DFT results

Formula & Case & Functional & Remark & Result \\
\hline
α-cristobalite SiO$_2$(101) surface with 4.9 single silanol groups per nm² & band of the O-H stretch of OH bonded to Si (one mode per cell) at the reacting site after the step O-H* + MoCl5 → O-MoCl4* + HCl, 1.6 nm² surface cell & rev-vdW-DF2 & such values missed their lab check in r2SCAN+rVV10; the product may have lower forms & wave number (harmonic) 3685 cm⁻¹ \\
Si(100)-(2×1), with one H on each dimer atom & band of the bend of SiH bonded to three Si (10 modes per cell) at the reacting site before the step Si-H* + Hf(MeCp)2Me(OMe) → Si-Hf(MeCp)2(OMe)* + CH4, 1.2 nm² cell & DFT-PBEsol & - & harmonic vibrational frequency (intensity-weighted average) 582 cm⁻¹ \\
hydroxylated monoclinic HfO2(-111), with 2.3 terminal OH and 2.3 bridging OH per nm² & band of the bend of CH bonded to two C and Hf (the 2nd highest in wavenumber of 6 such; 2 modes per cell) at the reacting site after the step O-H* + HfCp2Cl2 → O-Hf(C5H5)2Cl* + HCl, 1.3 nm² cell & r2SCAN+rVV10 & such values missed their lab check in r2SCAN+rVV10; the product may have lower forms & harmonic vibrational frequency (intensity-weighted average) 1291 cm⁻¹; harmonic band position after H → D exchange 1012 cm⁻¹ \\